Compound	Symmetry	System	Functional	Remark	Result
germanium monoxide	Pmn2_1	-	r2SCAN+rVV10	-	Ge root mean square displacement (1D RMSD) at 0 K 0.043 Å; O root mean square displacement (1D RMSD) at 0 K 0.061 Å
TaMnRuPt	Pmmm	-	r2SCAN+SOC	-	Ru orbital moment for magnetization along the c axis 0.003 Bohr magnetons; Pt orbital moment for magnetization along the c axis 0.021 Bohr magnetons
La4IrTe3	Cmmm	-	r2SCAN+rVV10	-	elastic stiffness C55 53.7 GPa
P2S7	P-1	-	r2SCAN+SOC	-	thermopower of the undoped material at 900 K assuming DOS-proportional scattering -595 μV K⁻¹
NiRu4Ir5	P4/mmm	-	r2SCAN+SOC	-	orbital contribution to the Ni magnetic moment with spins oriented along the a axis 0.029 Bohr magnetons
MgHg2Cd2Se5	I-4m2	negative charge carriers (e⁻)	HSE06+SOC	-	thermoelectric power at 600 K and a carrier density of 1e+20 cm⁻³ -38 μV K⁻¹
SiLaOx glass (Si:La = 78:22)	-	-	r2SCAN+U with HSE06's shift	a learned potential made the glass	computed optical gap E_opt from Tauc extrapolation 6.561 eV; refractive index at 633 nm 1.621
Pt2NiGe	P4/mmm	-	r2SCAN+SOC	-	magnetocrystalline anisotropy K 6.34 MJ/m³; magneto-crystalline anisotropy energy E_MCA 2.2 meV per magnetic atom
ThPtAl4Ge2	R-3m	-	r²SCAN	-	Pt-site Vzz 5.58 ×10²¹ V/m²; η of the EFG at Pt 0.00
Tb4Mg3Co2	P2/m	-	r²SCAN	-	mean spins by Hirshfeld partitioning (Co) 1.11 μB
gadolinium gallium garnet	Ia-3d	300 K	r²SCAN	-	phonon thermal conductivity κph in grains of size 100 nm 3.1 W/m-K; volumetric heat capacity at constant volume 2.70 MJ/(m³ K); anharmonic linewidth/frequency (heat-capacity-weighted, %) 1.8; cubic-to-harmonic force ratio in percent at classical thermal displacements 15
P63/m AcBr3(10-10) on F-43m InSb(111)A	-	-	r2SCAN+rVV10 with HSE06 band edges	-	valence band step from InSb to AcBr3 -3.13 eV; conduction band step from InSb to AcBr3 1.73 eV
HfZr5	P6/mmm	neutral V_Hf defect, Hf-rich	r²SCAN	ends as Zr on Hf's site beside a vacancy of Zr	ΔM_tot 0.0 Bohr magnetons
La6Mg23Sb	Fm-3m	neutral V_La defect, La-rich	r²SCAN	-	formation energy before relaxation 2.85 eV
RbDyO2	R-3m	Mn_Dy defect	r2SCAN with HSE06 band edges	4f levels left out	trap level Et − Ev (+/0) 2.31 eV; trap depth Ec − Et (+/0) 2.77 eV
HfTa4Fe5	P4/mmm	-	r2SCAN+SOC	-	magnetocrystalline anisotropy K 2.08 MJ/m³; magneto-crystalline anisotropy energy E_MCA 0.38 meV per magnetic atom; anisotropy field 16 T; magnetic hardness parameter 4.87; upper limit of the energy product 22 kJ/m³
La8RhPd2	C2/m	-	r²SCAN	-	Rh-site Vzz -9.74 ×10²¹ V/m²; η of the EFG at Rh 0.39; Pd-site Vzz 9.39 ×10²¹ V/m²; η of the EFG at Pd 0.42; abs(CQ) for Pd 150 MHz; maximum palladium nuclear quadrupole resonance (NQR) frequency 43.6 MHz
Hg2IrBr8	C2/m	-	r2SCAN+rVV10	-	Hg-site Vzz -2.80 ×10²¹ V/m²; η of the EFG at Hg 0.75; abs(CQ) for Hg 26.2 MHz; maximum mercury nuclear quadrupole resonance (NQR) frequency 14.3 MHz; Ir-site Vzz -21.0 ×10²¹ V/m²; η of the EFG at Ir 0.02
Zr4TaC4	I4/m	-	r²SCAN	-	energy above the convex hull 73 meV per atom; Fermi-level density of states 0.42 per eV per atom; γ_band 8.91 mJ/(mol K²); density of states at the Fermi energy including spin-orbit interaction 0.44 per eV per atom
Y3Al2Si2	Immm	-	r²SCAN	-	shortest Al–Si bond length 2.47 Å; shortest Y–Si bond length 3.00 Å; shortest Y–Al bond length 3.06 Å
RuIr2Ga4	I4/mmm	-	r²SCAN	-	abs(CQ) for Ir 135 MHz; maximum iridium nuclear quadrupole resonance (NQR) frequency 68.5 MHz
VFePd14	P4/mmm	-	r²SCAN	-	formation energy -0.13 eV per atom
SrY2Ru	P4/mmm	-	r²SCAN	-	4d-projected local density of states at the Fermi level per eV per strontium atom 0.16; 4d-projected local density of states at the Fermi level per eV per yttrium atom 0.11; 4d-projected local density of states at the Fermi level per eV per ruthenium atom 0.061
BaAu2Sn	R-3m	Mössbauer signal from 197Au nuclei	r²SCAN	-	QS(Au) 2.31 mm/s; Au-site Vzz 21.8 ×10²¹ V/m²; η of the EFG at Au 0.00
Rb2HgAuI6	C2/m	-	r2SCAN+rVV10	-	abs(CQ) for Hg 435 MHz; maximum mercury nuclear quadrupole resonance (NQR) frequency 218 MHz; Au-site Vzz 15.9 ×10²¹ V/m²; η of the EFG at Au 0.03; abs(CQ) for Au 210 MHz; maximum gold nuclear quadrupole resonance (NQR) frequency 105 MHz
CaCoIr	Imma	193Ir Mössbauer spectrum	r²SCAN	-	QS(Ir) -3.50 mm/s; Ir-site Vzz -22.6 ×10²¹ V/m²; η of the EFG at Ir 0.20
C16H15N3O2S	P-1	-	r2SCAN+rVV10 shifted to the HSE06 gap	-	V-number 5.5
Y4IrCl5	C2/m	Mössbauer signal from 193Ir nuclei	r2SCAN+rVV10	-	QS(Ir) 4.84 mm/s; Ir-site Vzz 31.2 ×10²¹ V/m²; η of the EFG at Ir 0.17
manganese iron cyclotetraphosphate	C2/c	300 K	r2SCAN+U	-	wavenumber below which vibrational modes carry 50% of the heat current 86 1/cm; wavenumber below which vibrational modes carry 90% of the heat current 250 1/cm
InTiIrO6	P4_2nm	Mössbauer signal from 193Ir nuclei	r²SCAN	-	QS(Ir) 3.45 mm/s; Ir-site Vzz 22.4 ×10²¹ V/m²
ScZr4Cu	P4/mmm	-	r²SCAN	-	interstitial electron count per f.u. 0.24
HfTi2Ir	Immm	Mössbauer signal from 193Ir nuclei	r²SCAN	-	QS(Ir) 3.43 mm/s; Ir-site Vzz 22.1 ×10²¹ V/m²; η of the EFG at Ir 0.20